First-principles data

| compound | case | method | minimum distance between molybdenum atoms of the molecule and surface molybdenum atoms [Å] |
|---|---|---|---|
| clean (110) facet of Mo | MoO2Br2 adsorbed on a full inhibitor layer of acetylacetone (enol) (bound by Hacac → C5H7O2* + ½ H2; 3.3 per nm²), less one molecule per cell,, lateral cell area: 1.54 nm² | r2SCAN+rVV10 | 2.52 |